DFT results

Ti2Se3Te (P-6m2, hexagonal) | rev-vdW-DF2 | formation energy: -0.9 eV per atom